Calculated properties

The (0001) surface of beta-Ge3N4 (space group P63/m) (4.6 Å film) was studied in DFT-r2SCAN, where its ionization energy equals 6.3 eV.